Relaxed structures from a DFT study of the gas-phase reaction HfCpCl3 + B(OH)(OSiH3)2 → Hf(OB(OSiH3)2)Cl3 + CpH; second reactant: a molecular model of boron's hydroxyl, surface modeled: silica

They can include metastable forms and fragments. Learned potentials proposed many of the starting structures.

The reactants' complex (1 B, 5 C, 3 Cl, 12 H, 1 Hf, 3 O and 2 Si atoms, singlet), relaxed in ωB97X-D3(BJ):
27
pbc="F F F"
Hf -0.143 0.889 1.806
C -0.869 -1.475 1.471
H -0.363 -2.066 0.71
C -0.476 -1.347 2.828
H 0.385 -1.824 3.295
C -1.377 -0.453 3.46
H -1.324 -0.111 4.493
C -2.326 -0.03 2.493
H -3.128 0.688 2.659
C -2.011 -0.662 1.263
H -2.535 -0.523 0.319
Cl -0.883 2.794 3.011
Cl -0.652 1.978 -0.297
Cl 1.986 0.952 2.948
O 1.427 -0.091 0.33
H 2.282 0.236 0.65
B 1.296 -0.088 -1.069
O 2.28 0.513 -1.78
Si 2.591 0.697 -3.4
H 2.128 2.032 -3.837
H 4.055 0.567 -3.578
H 1.89 -0.367 -4.163
O 0.249 -0.775 -1.583
Si -0.876 -0.443 -2.752
H -2.213 -0.367 -2.121
H -0.545 0.834 -3.428
H -0.849 -1.558 -3.727
